Calculated properties

| compound | symmetry | system | theory | remark | result |
|---|---|---|---|---|---|
| amorphous In-Ga-Zn oxide (In:Ga:Zn = 5:1:3) | - | O atom (neighbours Ga at 1.82 Å (which has 4 O), Zn at 1.95 Å (5 O), Zn at 2.00 Å (4 O)), defect-free, quenched sample 4, 1 eV broadening, energy scale calibrated to ZnO's measured peak | r2SCAN with half a core hole | not checked against measurements; a learned potential made the glass | O K-edge absorption intensity at the top of peak 1 of 3 (as a cross section) 0.75 Mb; cross section at the 2nd of 3 maxima in the O K-edge NEXAFS 1.14 Mb; σ$_{peak}$ (O K-edge XAS, peak 3 of 3) 0.59 Mb |
| a single Ir adatom at a B step (with a triangular microfacet), with Ag in every second site of its edge, of Ir(111) | - | - | RPBE | the same calculation in r2SCAN+rVV10 missed its lab check on metal adatoms; the adatom is metastable, as it's lower once it enters or rearranges the surface; the added element's arrangement is assumed | atomic adsorption energy at the ascending step edge, relative to the free atom (negative if bound) -5.545 eV |
| Ru$_7$B$_3$ | P6$_3$mc | r2SCAN structure | r2SCAN + SOC + Boltzmann transport with a constant mean free path | the same calculation in r2SCAN missed its lab check | single-band carrier concentration at 295 K from the absolute value of the mean R$_H$ 2.79 ×10²² cm⁻³; Hall mobility at 295 K divided by the mean free path in nm 1.45 cm2/V·s |
| CaF$_2$ | Fm$\bar{3}$m | fluorite-type structure, in tension along [100], other stresses relaxed | PBEsol | - | Cauchy stress at 1% tensile strain 1.44 GPa; Cauchy stress at 2.5% tensile strain 3.55 GPa; Cauchy stress at 5% tensile strain 6.95 GPa; Cauchy stress at 7.5% tensile strain 10.2 GPa; Cauchy stress at 10% tensile strain 13.4 GPa |
| CHC surface species on a NbSi$_2$(10$\bar{1}$2) slab with silicon termination | - | - | rev-vdW-DF2 | - | minimum bond length from adsorbed-species carbon to surface silicon 1.87 Å; minimum bond length from adsorbed-species carbon to surface niobium 2.33 Å; r(C–C) within the adsorbate 1.42 Å; d_C–H of the adsorbed species 1.10 Å |
| an isolated pair of neutral Cr and As atoms | - | lowest electronic state found, spin-unrestricted | scalar-relativistic r2SCAN | - | ⟨S^2⟩ at 0.6 Å separation 0.75; ⟨S^2⟩ at 0.7 Å separation 0.75; ⟨S^2⟩ at 0.8 Å separation 0.75; ⟨S^2⟩ at 0.9 Å separation 0.75; ⟨S^2⟩ at 1 Å separation 0.75; ⟨S^2⟩ at 1.1 Å separation 1.30 |
| the aqueous equilibrium [IrCl4(H2O)2]⁻ + Cl⁻ ⇌ [IrCl5(H2O)]²⁻ + H2O | - | - | DLPNO-CCSD(T)/CBS//B3LYP-D4 plus ωB97M-V/SMD solvation with no outer waters | the same calculation in ωB97M-V/SMD missed its lab check; the method's mean absolute error on like measurements is 9.5 log units | log10 of the complex formation constant at 25 °C 4.8 |
| pair of neutral Sc and Sr atoms in vacuum | - | lowest electronic state found, head-on collision, by centre-of-mass energy | scalar-relativistic ωB97M-V | not checked against measurements | r$_{min}$ at 1 eV 2.641 Å; r$_{min}$ at 3 eV 2.154 Å; r$_{min}$ at 10 eV 1.721 Å; r$_{min}$ at 30 eV 1.403 Å; r$_{min}$ at 100 eV 1.079 Å; r$_{min}$ at 300 eV 0.817 Å |